- near-interface regular Si-Si bond in SiO₂ on Si(001), 0.2 Å into the amorphous SiO2 from interface 2, total charge 0, reaction: Si-Si + HF → Si-F + H-Si: HISS (remark: one path at one site in one model; more than one step, with one saddle converged; not checked against measurements) energy of the transition state relative to the neutral site alone and HF in the gas 2.29 eV
- Si(111) with one H on each top Si atom, etch step (*Si)2SiBr2 + Br(g) → (*Si)SiBr3 + *Si• (Br• breaking the Si-Si back bond; once the site has reacted with 1 HBr), 1.15 nm² cell: r2SCAN+rVV10 (remark: its electronic state is in doubt; the saddle covers only a later part of the step; without the halogen atom's spin-orbit coupling) zero-point correction to the transition-state energy (relative to the separated reactants) -0.01 eV
- Lu₂MgGe₂ (space group P4/mbm, no. 127), r2SCAN structure: r2SCAN+SOC + Boltzmann transport with a constant mean free path (remark: the same calculation in r2SCAN missed its lab check) apparent carrier density from the size of the mean Hall coefficient at 295 K 1.62 ×10²² cm⁻³, Hall mobility at 295 K per nm of mean free path 1.18 cm²/(V s)
- NiSi₂, (553) surface plane, fluorite structure, unreconstructed, terrace ending in a whole Si-Ni-Si layer, vicinal to (111), second lowest-energy edge termination in PBEsol at midway chemical potentials, whose least coordinated atom is Ni with 4 neighbours, with 1 fewer Si atom per period than the crystal and its terraces would have: r2SCAN+rVV10 on rescaled PBEsol geometries (remark: not checked against measurements) work function 4.76 eV